Calculated properties

Ba3Fe2TcO9 (P-3m1) by r2SCAN+U -> density of electronic states at ε_F 0.29 per eV per atom
W2Rh3B5 (Imm2) by r2SCAN -> resistivity × MFP, worst axis 17.5 ×10⁻¹⁶ Ω m²